Simulation summary

DFT-PBEsol gives orthorhombic SrTaS3 (space group Pnma, No. 62) a total magnetic moment per atom of 0.00 μB/atom.